Within r²SCAN, Ag2RhV2Se6 (space group P-1) is found to have an energy of formation of -0.59 eV/atom.
The 197Au Mössbauer resonance in AgAuZn4 (space group C2/m, No. 12) was studied in r²SCAN, where its quadrupole splitting (Au) equals -0.98 mm/s, its field gradient Vzz (Au) equals -9.16 ×10²¹ V/m² and its field gradient's asymmetry (Au) equals 0.28.
The 197Au Mössbauer resonance in AuSb3 (space group Cmmm, No. 65) was studied in r2SCAN+rVV10, where its quadrupole splitting (Au) equals -0.49 mm/s, its field gradient Vzz (Au) equals -4.08 ×10²¹ V/m² and its field gradient's asymmetry (Au) equals 0.91.
Within HSE06 with spin–orbit coupling, NaCuZrS3 (space group Cmcm, No. 63) is found to have a undoped conductivity over relaxation time (600 K) of 1.3e-05 ×10¹⁸ per Ω m s.
Ta2CrPt9 (space group P4/mmm) was studied in r2SCAN with spin–orbit coupling, where its orbital moments (spins along c, Ta) equals -0.020 μB, its orbital moments (spins along c, Cr) equals 0.066 μB, its orbital moments (spins along a, Ta) equals -0.022 μB and its orbital moments (spins along a, Cr) equals 0.043 μB.
Within r2SCAN with spin–orbit coupling, MnPd3 (space group Fm-3m, No. 225) is found to have an orbital moments (spins along [1 1 −1], Mn) of 0.015 μB and an orbital moments (spins along [1 −1 0], Mn) of 0.017 μB.
Within r2SCAN+rVV10, Rb2Cu(O2)Cl4 (space group I4/mmm, No. 139) is found to have a net moment of 0.00 μB/atom.
Within r²SCAN, HoRh (space group Pm-3m) is found to have a lowest plasmon of 11.20 eV.
Ba4MgSbO8 (space group Cmmm, No. 65) was studied in r²SCAN, where its Curie temperature equals 85 K, its mean field temperature equals 168 K, its Curie Weiss temperature equals 168 K, its magnon bandwidth equals 319 meV, its spin wave stiffness equals 418 meV Å² and its exchange stiffness equals 0.75 pJ/m.
BaCa2Pt7B2 (space group R-3m, No. 166) was studied in r²SCAN, where its field gradient Vzz (B) equals -0.08 ×10²¹ V/m².
Within r2SCAN with HSE06 band edges, W on Nb's site in CuNbO3 (space group P21/c) (remark: further charges may be stable) is found to have a transition level above valence band (+1/0) of 1.75 eV and a transition level below conduction band (+1/0) of 0.07 eV.
Zr2Cr3Fe (space group C2/m) was studied in r2SCAN with spin–orbit coupling, where its orbital moments (spins along b, Fe) equals 0.046 μB, its orbital moments (spins along [0.31 0 1], Zr) equals 0.002 μB and its orbital moments (spins along [0.31 0 1], Fe) equals 0.044 μB.
Within r²SCAN, Hf3Co2Au (space group P4/mmm) is found to have a field gradient Vzz (Co) of 0.23 ×10²¹ V/m², a field gradient's asymmetry (Co) of 0.00, a quadrupole coupling size (Co) of 2.35 MHz, a highest NQR line (Co) of 0.503 MHz, a field gradient Vzz (Au) of -9.33 ×10²¹ V/m² and a field gradient's asymmetry (Au) of 0.00.
Within r²SCAN, the neutral niobium vacancy in MnNb3Se6 (space group P6_322, No. 182) (4f site at (1/3, 2/3, 0.0), Nb-rich limit) (remark: ends as Mn on Nb's site beside a vacancy of Mn) is found to have a change of net moment of -2.7 μB.
Within r2SCAN+rVV10, BiAlO3 (11-20)/AlP (110) is found to have a work of separation of 2.09 J/m².
the a-Sc0.9Y0.1O1.5/GaN interface was studied in r²SCAN (remark: a learned potential made the glass), where its insulator density equals 3.892 g/cm³ and its insulator's optical permittivity equals 4.216.
Within r²SCAN, FePt2 (space group I4/mmm, No. 139) is found to have a field gradient Vzz (Pt) of 7.36 ×10²¹ V/m² and a field gradient's asymmetry (Pt) of 0.00.
Within r2SCAN+rVV10 shifted to the HSE06 gap, C14H12F3NO4 (space group P-1, No. 2) is found to have a Abbe number of 9.3.
Within r2SCAN with spin–orbit coupling, Ni2Pt6Al (space group C2/m, No. 12) is found to have a magnetic anisotropy constant of 0.80 MJ/m³, a magnetic anisotropy energy of 0.32 meV per magnetic atom, a magnetic anisotropy field of 8.3 T, a magnetic hardness parameter of 4.14 and a bound on the energy product of 12 kJ/m³.
MgAu2In (space group P2/m, No. 10) was studied in r²SCAN, where its quadrupole coupling size (Au) equals 113 MHz and its highest NQR line (Au) equals 56.5 MHz.
Ca2Co3Ir2B4 (space group Fmmm, No. 69) was studied in r²SCAN, where its quadrupole coupling size (Ir) equals 462 MHz and its highest NQR line (Ir) equals 232 MHz.
Within r2SCAN with spin–orbit coupling, Fe3NiP8 (space group P2/m, No. 10) is found to have a magnetic anisotropy constant of 0.011 MJ/m³ and a magnetic anisotropy energy of 0.0054 meV per magnetic atom.
InUBr5 (space group C2/c, No. 15) was studied in r2SCAN+U shifted to the HSE06 gap, where its onset of direct absorption at 10 per μm equals 3.90 eV.
Within r2SCAN with spin–orbit coupling, W3MoS8 (space group P-6m2) (remark: The undoped crystal's own electrons and holes change the coefficient by 10 μV/K or more up to 10¹⁸ per cm³ at 900 K, and the second set's often at heavier doping and lower temperature too. Those values hang on the gap, and on giving electrons and holes the same relaxation time. r2SCAN usually makes a gap too narrow) is found to have a undoped conductivity over relaxation time (c, 600 K) of 0.00012 ×10¹⁸ per Ω m s and a undoped conductivity over relaxation time (c, 900 K) of 0.0052 ×10¹⁸ per Ω m s.